First-principles data

We ran r2SCAN+rVV10 + SOC on CO on Te's site in free-standing monolayer 2H-MoTe2 (remark: such values missed their lab check) and found that its double acceptor level (-/2-) above E_v is 1.41 eV, its double acceptor level (-/2-) below E_c is -0.37 eV and its ε(-1/-2) vs. vacuum is -3.53 eV. We ran optB88-vdW//rev-vdW-DF2 on cleavage of iodine from surface-bound SiBrI2, with SiBrI and I both staying adsorbed, on TaSi2(10-12) terminated by silicon (remark: the same calculation in rev-vdW-DF2 missed its lab check) and found that its transition-state energy relative to the adsorbed reactant is 0.08 eV. We ran transition-state theory on r2SCAN+rVV10 on the reaction [C4H9S]* + W(CO)6 → [C4H9S]W(CO)5* + CO at a full inhibitor layer of butanethiol (bound by BuSH → C4H9S* + ½ H2; 5.6 per nm²) on clean TiN(100) surface (supercell area 1.78 nm², p_gas = 10 Pa) (remark: not checked against measurements; from a constrained structure, not a true saddle; the reference layer relaxed to a lower form; with estimated vibrations) and found that its base-10 logarithm of the reactive sticking coefficient, 250 °C is -51.7. We ran rev-vdW-DF2//r2SCAN+rVV10 on the reaction Hf(NMe2)4 → Hf(NMe2)3* + NMe2* (Hf(NMe2)4 = tetrakis(dimethylamido)hafnium) at a full inhibitor layer of HCOOH (bound by HCOOH → CHO2* + ½ H2; 7.6 per nm²), less one molecule per cell, on bare Ru(0001) (1.57 nm² cell) (remark: not checked against measurements; the inhibitors move aside, over an unknown barrier) and found that its apparent activation energy relative to the separated reactants is 0.55 eV, its transition-state energy relative to the adsorbed state is 1.32 eV, its inhibitor-induced shift in transition-state energy (inhibited minus uninhibited surface, each at its best site) is 3.11 eV and its final-state energy with products adsorbed, relative to reactants at infinite separation is -0.57 eV. We ran PBE0-D3(BJ)/SMD//B3LYP-D4 with 12 explicit outer waters on the acid dissociation [GaF(H2O)5]²⁺ ⇌ [GaF(OH)(H2O)4]⁺ + H⁺ in water (remark: the same calculation in ωB97M-V/SMD missed its lab check; the method's mean absolute error on like measurements is 2.2 log units) and found that its acid dissociation exponent at 25 °C is 3.1. We ran rev-vdW-DF2//r2SCAN+rVV10 on the reaction [C4H10O3P]* + Ru(tmm)(CO)3 → [C4H10O3P]Ru(tmm)(CO)2* + CO (Ru(tmm)(CO)3 = tricarbonyl(trimethylenemethane)ruthenium) at a full inhibitor layer of butylphosphonic acid (bound by BuPO3H2 + OH* → PC4H10O3* + H2O; 5.6 per nm²) on Cu2O(100) with 5.6 bridging OH per nm² (a model of copper's native oxide) (1.43 nm² cell) (remark: not checked against measurements; from a constrained structure, not a true saddle) and found that its apparent activation energy relative to the separated reactants is 6.79 eV and its transition-state energy relative to the adsorbed state is 7.11 eV. When NaCl-type Al0.75Sc0.25N with Ga substituting 50% of the cations (σ = 0, single SQS configuration, Ga24Sc12Al12N48) is calculated with HSE06 on r2SCAN+rVV10 geometries (remark: this method missed its lab check), the computed bandgap energy (counting any defect levels) is 3.36 eV. We ran transition-state theory on rev-vdW-DF2//r2SCAN+rVV10 on the reaction MoO2Cl* + H2 → MoHOCl(OH)* on NH2/NH3-terminated AlN(0001) (75%/25% of top-layer Al sites) after N-H* + MoO2Cl2 → N-MoO2Cl* + HCl (supercell area 1.00 nm², p_gas = 10 Pa) (remark: not checked against measurements; the polar slab has an unscreened field; the precursor's own reaction is doubtful; the product can fall back, so it assumes a further step that takes 1 s; the reference surface relaxed to a lower form; with estimated vibrations) and found that its log10 of the net turnover frequency in s⁻¹ at 150 °C, neglecting competing reactions is -23.3, its log10 of the net turnover frequency in s⁻¹ at 250 °C, neglecting competing reactions is -21.2, its log10 of the net turnover frequency in s⁻¹ at 350 °C, neglecting competing reactions is -19.8 and its log10 of the net turnover frequency in s⁻¹ at 450 °C, neglecting competing reactions is -18.8. We ran rev-vdW-DF2//r2SCAN+rVV10 on the reaction HfCp2Me2 → Hf(C5H5)2Me* + Me* (HfCp2Me2 = bis(cyclopentadienyl)dimethylhafnium) at a full inhibitor layer of 3-hexyne (bound by hexyne → C6H9* + ½ H2; 3.4 per nm²), less one molecule per cell, on bare W(110) (1.48 nm² cell) (remark: not checked against measurements; other bonds change too) and found that its final-state energy with products adsorbed, relative to reactants at infinite separation is 0.85 eV. We ran r2SCAN+rVV10 on a free-standing brookite TiO2(100) slab with 6 cation layers (orientation given for a 9.2 × 5.4 × 5.1 Å bulk cell, each surface carrying 1 adsorbed NH3 per 28 Å²) (remark: not checked against measurements; sensitive to the arrangement of H; the k-mesh can miss a band edge) and found that its average ionization potential of the two surfaces is 6.19 eV, its electron affinity E_vac − E_C (avg. of both sides) is 3.48 eV and its computed bandgap energy (counting any surface states) is 2.71 eV. When Al(N(CH3)3) adspecies on the (110) surface of Al/Rh-terminated RhAl is calculated with RPBE//rev-vdW-DF2 (remark: the same calculation in rev-vdW-DF2 missed its lab check), the formation energy referenced to solid Al and gas-phase CH4, NH3 and H2 is 1.89 eV. We ran LAK on r2SCAN geometries on Si (Fd-3m) substitutionally doped with 1.5×10²¹ cm⁻³ Pb (3.12 at.%) (periodically repeated neutral dopants, lattice constants fixed at the undoped r2SCAN values, no SOC) (remark: not checked against measurements) and found that its computed E_g (undoped host) is 1.137 eV. When a Si dangling bond (backed by two O and one Si) with P in place of the Si near the interface of SiO2 on Si(110) (1.4 Å into the amorphous SiO2 from interface 1) is calculated with TASK (remark: one site in one model; shallow levels aren't counted), the stable charge state throughout the Si band gap is 0.00 e. We ran HSE06 on r2SCAN+rVV10 geometries on wurtzite AlN alloyed with La at 16.7% of the cation sites ((0001) thin film, 0% epitaxial strain, one Al40La8N48 SQS supercell, lowest unconstrained path found for ferroelectric switching of 48 f.u.) and found that its computed bandgap energy (at the transition state) is 3.40 eV. When Zr-doped Sr3Ti2O7 (Ruddlesden-Popper phase, 1 Ti replaced per 2 formula units) (stress-free, space group C2, the ideal Ruddlesden-Popper cell's axes a ≤ b, single domain at 0 K and fixed strain) is calculated with r2SCAN+rVV10 with PBEsol's Born charges and ε∞ (remark: this method missed its lab check; functionals disagree over twofold along one direction; the cell is polar, so this may be a frozen ferroelectric's response), the average static permittivity ⟨ε_s⟩ is 139, the static k-value in the a direction is 195, the static relative permittivity along the b axis is 195 and the static permittivity parallel to the c axis is 27.1. When wurtzite ZnO alloyed with Cd at 25% of the cation sites ((0001) film, -1% epitaxial strain, one Zn36Cd12O48 SQS supercell, single-domain state) is calculated with r2SCAN (remark: the same calculation in r2SCAN+rVV10 missed its lab check), the clamped-film piezoelectric coefficient d33,f along the film normal is 6.17 pm/V. When MoCl5 adsorbed on a full inhibitor layer of acetic acid (bound by AcOH → C2H3O2* + ½ H2; 7.2 per nm²) on bare Pt(111) surface (simulation cell cross-section 1.67 nm²) is calculated with transition-state theory on optB88-vdW//r2SCAN+rVV10 (remark: not checked against measurements; each molecule is taken to wait as the bound ion; the adsorbed precursor is ionized, so this holds only at about one per cell; with estimated vibrations), the k_B T² d ln k_des/dT for molecular desorption at 400 °C is 1.21 eV, the log10 of the rate coefficient for molecular desorption in s⁻¹ at 250 °C is 5.2, the log10 of the rate coefficient for molecular desorption in s⁻¹ at 400 °C is 7.8 and the log10 of the rate coefficient for molecular desorption in s⁻¹ at 550 °C is 9.4. We ran HSE06+rVV10 on r2SCAN+rVV10 geometries on single Y atom on free-standing monolayer 1H-WS2 with a single W vacancy (remark: not checked against measurements; leaving the opening costs more) and found that its E_b for penetration through the sheet, from the most stable site is 3.94 eV. When Ti-substituted Hf0.5Zr0.5O2 with the tetragonal P42/nmc structure and an Ti cation fraction of 6.25% (+1% biaxial strain relative to the polar phase's (111) plane, lowest-energy orientation for this phase, one Hf15Zr15Ti2O64 SQS cell) is calculated with PBEsol (remark: not checked against measurements; the tetragonal cell is distorted, and is tetragonal only on average), the orientationally averaged ε_∞ is 5.43. We ran PBEsol on Ruddlesden-Popper Sr5Ti4O13 ((001) film at -0.5% biaxial strain, space group Ccce) (remark: not checked against measurements) and found that its ω_min of the optical phonons at Γ (44-atom cell, nonanalytic term excluded) is 46 cm^-1 and its frequency of the hardest optical Γ mode in the 44-atom cell with no LO-TO correction is 825 cm^-1. We ran transition-state theory on rev-vdW-DF2//r2SCAN+rVV10 on the etch step (*Si)2Si(OH)2 + HF(g) → (*Si)SiF(OH)2 + *SiH (HF breaking the Si-Si back bond; once the site has reacted with 1 H2O) on Si(100)-(2×1), with one H on each dimer atom (1.18 nm² cell) (remark: r2SCAN+rVV10 missed its lab check on barriers) and found that its log10 of the gas-surface reaction rate per open site in s⁻¹ at 1 Torr and 25 °C, gas phase as the initial state is -13.8, its log10 of the gas-surface reaction rate per open site in s⁻¹ at 1 Torr and 250 °C, gas phase as the initial state is -6.8, its log10 of the gas-surface reaction rate per open site in s⁻¹ at 1 Torr and 600 °C, gas phase as the initial state is -3.0, its log10 of the surface reaction rate constant in s⁻¹ at 25 °C, from the adsorbed state is -9.6, its log10 of the surface reaction rate constant in s⁻¹ at 250 °C, from the adsorbed state is -0.2 and its log10 of the surface reaction rate constant in s⁻¹ at 600 °C, from the adsorbed state is 4.9. When one H2 molecule in vitreous Si4O5N2 (bottleneck of one cell, ring = 6 Si + 1 N + 5 O, d(bottleneck center–nearest atom) = 2.11 Å in the unperturbed host, guest–host d_min = 2.17 Å for H···O) is calculated with r2SCAN+rVV10 (remark: not checked against measurements; a learned potential made the glass), the permeation barrier (highest point on the lowest-barrier path through the glass, relative to the free gas) is 0.58 eV, the activation energy for diffusion, from the most stable site to the top of the easiest path through the glass is 0.72 eV and the zero-point vibrational energy correction to the permeation barrier height is 0.15 eV. When an O atom (bonded to 2 In and 1 Ga; to 2 In and 2 Ga without the defect; 2.57 Å from the defect) at an O vacancy holding one H (charge +1; as H on metal; the missing O was bonded to 1 In and 2 Ga; nearest metals Ga at 1.8 Å, Ga at 1.8 Å, In at 2.2 Å, Zn at 3.4 Å and In at 3.4 Å) in amorphous InGaZnO4 of low density (5.53 g/cm³) is calculated with r2SCAN (remark: such values missed their lab check; a learned potential made the glass), the nuclear quadrupole coupling constant C_Q of ¹⁷O is 5.29 MHz and the EFG tensor asymmetry is 0.62. We ran harmonic transition-state theory on rev-vdW-DF2 on the reaction of adsorbed Ru(CH3CH(CH2)CH3)Cl3 with adsorbed H to give adsorbed RuCl3 and CH3CH(CH3)CH3 on Al-terminated RuAl(100) (remark: this method missed its lab check on barriers; a bond is so stretched that an adsorbate may be little more than its pieces) and found that its log10 k_b (s⁻¹ per site, unit coverages) at 300 °C is 10.1. We ran r2SCAN on HSE06 geometries on Li on Zn's site next to a vacancy of Zn in wurtzite ZnO (space group P63mc) (charge -2, spin 1/2, about C1 symmetry, nucleus: O with 3 Zn at 1.93 to 1.94 Å and 1 Li at 1.96 Å, 2.95 Å from the atom with the most spin) and found that its ¹⁷O quadrupolar coupling constant C_Q is 2.59 MHz and its net spin within the atom's Voronoi cell is 0.041 electrons. We ran r2SCAN+rVV10 on ZrCp(NMe2)3 adsorbed on bare CoSi2(111), ending in a Si-Co-Si trilayer (coverage 0.91 per nm², intact) and found that its minimum N-Si distance between adsorbate N and surface Si is 1.87 angstrom, its largest change in Zr-N bond length on adsorption is 0.321 angstrom, its largest change in Zr-C bond length on adsorption is 0.198 angstrom and its largest change in C-N bond length on adsorption is 0.043 angstrom. We ran B3LYP-D4/C-PCM on the third intermediate in the aqueous cleavage of the Si-N bond of Si(NH2)3-N(SiH3)2 (a cluster model of silicon nitride) by HF (3 further explicit waters, etchant at 1 mol/L, associative path; at this point: adduct) and found that its r(Si–N_leaving) is 1.851 angstrom. When cation-codoped polar orthorhombic HfO2 containing Gd (6.25% of cation sites) and Ta (6.25% of cation sites) (zero external stress, one special quasi-random Hf28Gd2Ta2O64 cell, domain-wall-free switching with interchange of the spacer and polar layers) is calculated with PBEsol (remark: not checked against measurements), the total energy change on polarization reversal with the dopant configuration frozen is -2.1 meV per formula unit and the ferroelectric polarization P_s along c, half of the total reversal 2P_s is 53.9 μC/cm². We ran r2SCAN+rVV10 on O3 on bare C-type (bixbyite) In2O3(111) (molecularly adsorbed at 0.56 per nm²) (remark: the program warned about an electronic state; at best metastable, as a reacted form is lower in r2SCAN+rVV10) and found that its adsorbate binding energy E_b (more negative = stronger binding) is -1.21 eV. When Y2Ni2Sn (space group Immm, no. 71) (structure optimized with r2SCAN, axes chosen so that c > b > a) is calculated with r2SCAN + Boltzmann transport with a constant mean free path (remark: this method missed its lab check; a component's sign depends on the scattering that is assumed; the bands' parts of the mean Hall coefficient nearly cancel, so unequal scattering could change even its sign), the ordinary Hall coefficient R_0 at 295 K in a weak field parallel to a (negative for electron-like carriers) is -1.85 ×10⁻¹⁰ m³/C, the ordinary Hall effect (OHE) coefficient in a weak b-axis magnetic field at 295 K (negative for electrons) is -3.04 ×10⁻¹⁰ m³/C, the ordinary part of the weak-field Hall coefficient at 295 K for H//c (R_H < 0 if electron-like) is 0.595 ×10⁻¹⁰ m³/C and the direction-averaged ordinary low-field Hall coefficient R_H at 295 K (negative for electrons) is -1.43 ×10⁻¹⁰ m³/C. When the reaction Rh(acac)2* → Rh(acac)* + acac* on Si-terminated MnP-type RhSi(011) (axes b < a < c) (acac: acetylacetonate) is calculated with r2SCAN+rVV10//rev-vdW-DF2 (remark: the same calculation in rev-vdW-DF2 missed its lab check), the transition-state energy relative to the adsorbed reactant is 0.58 eV. We ran DLPNO-CCSD(T)/CBS//B3LYP-D4 plus ωB97M-V/SMD solvation on the aqueous cleavage of the Al-N bond of [Al(OH)3-NH2]⁻ (a cluster model of AlN in an alkali) by F⁻ (with 3 extra explicit water molecules and 1 M etchant, route where the new group first attaches to the metal) (remark: this method missed its lab check; the change with temperature is unreliable; continuum solvation is poor at so high a charge; the metal has fewer neighbors than in many solids, so may react far more easily than its film; the metal may hold too few waters; ωB97M-V's barriers on metals are below measured ones) and found that its log₁₀(k_TST/s⁻¹) per bond (80 °C, [etchant] = 1 M) is 5.1.